Crystal & System & Functional & Remark & Overall reaction energy per atom removed [eV] \\
\hline
fluorinated anatase TiO2(101) (10.3 F nm⁻²) & reaction Ti* + 4 F* + 4 H2(g) → Ti vacancy + TiH4(g) + 4 HF(g) at a top Ti atom (originally bonded to 4 O and 2 F), 1.16 nm² cell & RPBE//r²SCAN+rVV10 & r2SCAN+rVV10 missed its lab check on which materials etch & 9.91 \\